First-principles data

Compound & Space group & System & Theory & Remark & Surface energy σ [J/m²] \\
\hline
triclinic V$_2$Se$_3$ & P-1, #2 & (1 1 0) facet, 8.0 Å film & GGA-PBEsol & not the ground state & 0.7 \\
Ca2ScO3 & Immm & (001) surface, 9.9 Å film & HSE & doubtful: it includes the strain energy of another functional's geometry & 0.5 \\
trigonal NiAgCu$_4$ & P-3m1, #164 & (11-20) facet, 7.8 Å film & MACE-MPA-0 (machine-learned potential) & - & 1.3 \\
tetragonal Cu$_8$Ge & I4/mmm, #139 & (1 0 0) facet, 15.3 Å film & vdW-DF3-opt1 & doubtful: it includes the strain energy of another functional's geometry & 1.7 \\
tetragonal TiPdNiAu & I-4m2, #119 & (1 0 0) facet, 7.7 Å film & MS-B86bl & doubtful: it includes the strain energy of another functional's geometry & 2.1 \\
tetragonal SrRhAuGa$_2$ & P4/nmm, #129 & (1 1 0) facet, 6.5 Å film & r²SCAN & - & 1.1 \\
monoclinic Ge$_2$SbTe$_4$ & C2/m, #12 & (1 1 0) facet, 7.8 Å film & HSEsol & doubtful: it includes the strain energy of another functional's geometry & 0.3 \\
rhombohedral MgHg$_3$ZnTe$_5$ & R3m, #160 & (11-20) facet, 4.5 Å film & MACE-MPA-0+D3(BJ) (machine-learned potential) & - & 0.3 \\
rhombohedral BaPd$_2$Ga & R-3m, #166 & (11-20) facet, 8.8 Å film & HSE & doubtful: it includes the strain energy of another functional's geometry & 0.8 \\
Ta4Co5 & I4/mmm & (100) surface, 8.0 Å film & GGA-PBEsol & - & 3.4 \\
trigonal ScBN$_2$ & P3m1, #156 & (11-20) facet, 6.1 Å film & HSE & - & -1.1 \\
tetragonal Co$_4$AgAl$_5$ & P4/mmm, #123 & (1 1 0) facet, 8.0 Å film & PET-OMat-S (machine-learned potential) & - & 1.8 \\
Ti2PtCuAl2 & P-6m2 & (11-20) surface, 4.3 Å film & r²SCAN & - & 1.9 \\
orthorhombic Ti$_4$Ni$_2$P$_3$ & Amm2, #38 & (0 1 0) facet, 21.4 Å film & r²SCAN+rVV10 & - & 2.5 \\
hexagonal Mg$_3$Y$_3$PtPd$_2$ & P-62m, #189 & (10-10) facet, 19.0 Å film & WC & doubtful: it includes the strain energy of another functional's geometry & 1.4 \\
thallium hexachloroplatinate (Tl2PtCl6) & Fm-3m & (111)-oriented surface, 11.2 Å slab & r²SCAN & - & 0.1 \\
rhombohedral V$_2$IrC & R3m, #160 & (11-20) facet, 7.1 Å film & HSE & doubtful: it includes the strain energy of another functional's geometry & 3.4 \\
trigonal Mn$_2$Ga$_2$Ge & P-3m1, #164 & (10-10) facet, 10.6 Å film & HSE & doubtful: it includes the strain energy of another functional's geometry & 0.8 \\
rhombohedral MgCu$_2$Se$_2$ & R-3m, #166 & (11-20) facet, 7.8 Å film & GGA-PBEsol & - & 0.5 \\
BaSrRhO3 & C2/m & (100) surface, 19.6 Å film & r²SCAN & - & 0.6 \\
monoclinic MgAu$_3$Zn$_4$ & C2/m, #12 & (0 1 0) facet, 3.6 Å film & GGA-PBEsol & - & 1.1 \\
D019 WIr$_3$ & P6$_3$/mmc, #194 & (10-11) facet, 12.9 Å film & r²SCAN & - & 3.5 \\
EuRu2As2 & I4/mmm & (101) surface, 7.7 Å film & PET-OMat-S (machine-learned potential) & - & 1.5 \\
monoclinic InAl$_3$P$_3$As & Cm, #8 & (0 1 0) facet, 9.9 Å film & LDA & doubtful: it includes the strain energy of another functional's geometry & 1.0 \\